{"formula": "TiTaO4", "sg": "Cmmm", "case": "Sb substituting for Ta, under -1% of biaxial strain in the (100) plane ({110} on the underlying tetragonal axes), 1 in 4", "xc": "DFT-PBEsol", "lattice constant a [Å]": 6.713, "lattice constant b [Å]": 6.680, "lattice constant c [Å]": 2.954, "mean distance from the doped site to its 6 nearest neighbours [Å]": 2.136, "change in volume per atom [%]": 1.059}
{"formula": "ThTl3", "case": "film with its surfaces parallel to the (111) planes, ~11 Å thick", "xc": "DFT-PBEsol", "lattice constant a [Å]": 6.709, "mean distance to the nearest neighbour [Å]": 3.251, "height between the outermost atoms [Å]": 8.556}
{"formula": "CoCuAl3", "sg": "P3m1", "xc": "DFT-PBEsol", "lattice constant a [Å]": 4.047, "lattice constant c [Å]": 4.902, "density [g/cm³]": 4.859, "mean distance to the nearest neighbour [Å]": 2.414, "shortest distance between two atoms [Å]": 2.380}
{"formula": "Cd3S2Se", "sg": "Imm2", "xc": "DFT-r2SCAN", "lattice constant a [Å]": 4.220, "lattice constant b [Å]": 12.66, "lattice constant c [Å]": 5.963}
{"formula": "monoclinic SnGeSiN4", "sg": "Cm", "xc": "DFT-PBEsol", "lattice constant a [Å]": 10.21, "lattice constant b [Å]": 5.941, "lattice constant c [Å]": 5.906}
{"formula": "monoclinic Hf3Zr3CN5", "sg": "P2/m", "xc": "DFT-PBEsol", "lattice constant a [Å]": 5.580, "lattice constant b [Å]": 3.211, "lattice constant c [Å]": 7.852}
{"formula": "monoclinic SbAs4", "sg": "C2/m", "xc": "DFT-PBE", "lattice constant a [Å]": 7.644, "lattice constant b [Å]": 3.934, "lattice constant c [Å]": 16.22}
{"formula": "orthorhombic ordered Hf0.25Ti0.75N", "sg": "Cmmm", "case": "Pb-for-Ti substitution (site 2 of 2), Pb doping level: 16.7%", "xc": "DFT-r2SCAN", "lattice constant a [Å]": 6.275, "lattice constant b [Å]": 8.907, "lattice constant c [Å]": 3.176, "mean distance from the doped site to its 6 nearest neighbours [Å]": 2.336, "change in volume per atom [%]": 10.19}
{"formula": "cubic PbNbO3", "sg": "Pm-3m", "case": "Ga-for-Pb substitution, 1/8 substitution", "xc": "DFT-r2SCAN", "lattice constant a [Å]": 4.049, "mean distance from the doped site to its 12 nearest neighbours [Å]": 2.901, "change in volume per atom [%]": -0.581}
{"formula": "cubic ordered Mg2Si0.25Ge0.75", "sg": "Pm-3m", "case": "Bi-for-Mg substitution, 1/16 substitution", "xc": "DFT-PBE", "lattice constant a [Å]": 6.465, "mean distance from the doped site to its 4 nearest neighbours [Å]": 2.909, "change in volume per atom [%]": 3.200}
{"formula": "SnSiGe2", "sg": "Pmm2", "case": "P substituting for Si, 25% P", "xc": "DFT-PBEsol", "lattice constant a [Å]": 4.178, "lattice constant b [Å]": 4.108, "lattice constant c [Å]": 5.815, "mean distance from the doped site to its 4 nearest neighbours [Å]": 2.542, "change in volume per atom [%]": 0.337}
{"formula": "bcc tantalum", "case": "substitutional Au, 1/32 substitution", "xc": "DFT-PBEsol", "lattice constant a [Å]": 3.277, "mean distance from the doped site to its 8 nearest neighbours [Å]": 2.864, "change in volume per atom [%]": -0.264}
{"formula": "monoclinic ordered Sn0.375Si0.625", "sg": "Pm", "case": "B-for-Si substitution (site 10 of 10), B doping level: 10%", "xc": "DFT-r2SCAN", "lattice constant a [Å]": 7.038, "lattice constant b [Å]": 4.023, "lattice constant c [Å]": 13.65, "mean distance from the doped site to its 4 nearest neighbours [Å]": 2.241, "change in volume per atom [%]": -5.329}
{"formula": "orthorhombic KAgO2", "sg": "Cmcm", "case": "Sr-for-K substitution, Sr doping level: 25%", "xc": "DFT-r2SCAN", "lattice constant a [Å]": 4.112, "lattice constant b [Å]": 11.88, "lattice constant c [Å]": 5.976, "mean distance from the doped site to its 6 nearest neighbours [Å]": 2.554, "change in volume per atom [%]": -2.159}
{"formula": "α-tin", "sg": "Fd-3m", "xc": "DFT-PBE", "lattice constant a [Å]": 6.647, "density [g/cm³]": 5.369, "mean distance to the nearest neighbour [Å]": 2.878, "mean distance from Sn to its 4 nearest neighbours [Å]": 2.878, "experiment": "a = 6.491 Å (diamond cubic, phase stable below 13.2 C), density = 5.76 g/cm³ (grey, 298 K)"}
{"formula": "rhombohedral GeSb2Se2Te2", "sg": "R3m", "case": "P-for-Se substitution (6-fold site), 1/8 substitution", "xc": "rev-vdW-DF2", "lattice constant a [Å]": 4.120, "lattice constant c [Å]": 39.80, "mean distance from the doped site to its 6 nearest neighbours [Å]": 2.899, "change in volume per atom [%]": -2.177}